We ran GGA-PBE on ZrTaNbVC4 (R3m, rhombohedral) and found that its calculated band gap is 0.00 eV.
When a (0001) film of Ru (about 11 Å thick, with Ir for the outermost Ru) is calculated with GGA-PBE, the calculated band gap is 0.00 eV.
We ran HSE06@PBE on a (11-20)-oriented surface of ordered Ge0.75Si0.25 (R3m, rhombohedral) (12.0 Å film, hydrogen-capped) and found that its calculated band gap is 1.38 eV.
When Bi2S2Se (P2/m, monoclinic) is calculated with HSE06@PBE, the calculated band gap is 0.75 eV.